DFT results

## alpha-cristobalite silica (P41212), point defect Au_Si, 12.5% Au doping
PBEsol results
total spin magnetic moment of the cell: 1 Bohr magnetons
largest local spin magnetic moment μ_spin: 0.237 Bohr magnetons

## Mn2Ta2O7 (C2/m), vanadium-on-Ta substitution, 1-in-6 replacement
r2SCAN results
remark: not the ground state
total spin magnetic moment of the cell: 30 Bohr magnetons
largest local spin magnetic moment μ_spin: 4.293 Bohr magnetons

## Sc4InGa3N8 (P3m1), point defect V_N[0] (site 8 of 8), supercell of 48 atoms
mTASK results
total spin magnetic moment of the cell: 1 Bohr magnetons
largest local spin magnetic moment μ_spin: 0.138 Bohr magnetons

## Hf3RhCo2 (P4/mmm), point defect Al_Co, 1-in-8 replacement
PBEsol results
remark: doubtful
total spin magnetic moment of the cell: 0.750 Bohr magnetons
largest local spin magnetic moment μ_spin: 0.811 Bohr magnetons

## ordered In0.5Ga0.5Se (P-6m2), point defect Pb_Ga (next to 1 In and 3 Se), 1-in-12 replacement
r2SCAN+D3(BJ) results
remark: doubtful
total spin magnetic moment of the cell: 0.333 Bohr magnetons
largest local spin magnetic moment μ_spin: 0.039 Bohr magnetons

## Cd6ZnS2Se5 (R3m), point defect V_Cd[0] (site 1 of 6), supercell of 42 atoms
PBEsol results
remark: doubtful: the moment doesn't fit the electron count, so bands are partly filled on this k-mesh
total spin magnetic moment of the cell: 0.636 Bohr magnetons
largest local spin magnetic moment μ_spin: 0.082 Bohr magnetons

## In4N3P (Pm), point defect C_N (site 2 of 3), 1-in-12 replacement
r2SCAN+D3(BJ)-ATM results
remark: doubtful
total spin magnetic moment of the cell: 0.185 Bohr magnetons
largest local spin magnetic moment μ_spin: 0.030 Bohr magnetons

## pyrite-type zinc peroxide, point defect Pd_Zn, 1-in-16 replacement
r2SCAN+rVV10 results
total spin magnetic moment of the cell: 2 Bohr magnetons
largest local spin magnetic moment μ_spin: 1.286 Bohr magnetons

## SrMnF5 (C2/c), point defect O_F (site 1 of 3), 1-in-20 replacement
r2SCAN results
remark: not the ground state
total spin magnetic moment of the cell: 15 Bohr magnetons
largest local spin magnetic moment μ_spin: 3.403 Bohr magnetons

## aluminum niobate (F-43m), point defect V_Al[0], supercell of 24 atoms
r2SCAN results
total spin magnetic moment of the cell: 3 Bohr magnetons
largest local spin magnetic moment μ_spin: 0.594 Bohr magnetons

## hcp cobalt (P63/mmc)
PBEsol results
remark: doubtful
total spin magnetic moment of the cell: 57.3 Bohr magnetons

## AlGeTe3, point defect V_Ge[0] in a sheet, supercell of 40 atoms
PBEsol results
remark: doubtful: the moment doesn't fit the electron count, so bands are partly filled on this k-mesh
total spin magnetic moment of the cell: 0.859 Bohr magnetons
largest local spin magnetic moment μ_spin: 0.051 Bohr magnetons